Computed values

SnSi₄Ge₂C (Pm, monoclinic), (001) biaxial strain, ε = +2%
functional: LDA
average DOS within approximately ±0.2 eV of the Fermi level: 0.104 states/eV per atom
E_strained − E_unstrained: 8.195 meV per atom
average in-plane normal stress (+ tensile, − compressive): 3.589 GPa

L12 titanium trialuminide, ε = +1% along [110], all other strain components zero
functional: r2SCAN
average DOS within approximately ±0.2 eV of the Fermi level: 0.557 states/eV per atom
Fermi velocity averaged over the Fermi surface: 5.371 10⁵ m/s
E_strained − E_unstrained: 1.101 meV per atom
stress along the uniaxial loading direction (positive for tension): 2.185 GPa

HfRu₂P₂ (I4/mmm, tetragonal)
functional: AM05
average DOS within approximately ±0.2 eV of the Fermi level: 0.344 states/eV per atom

MgSn₂HgS₄ (P2/m, monoclinic)
functional: TASK
average DOS within approximately ±0.2 eV of the Fermi level: 0.163 states/eV per atom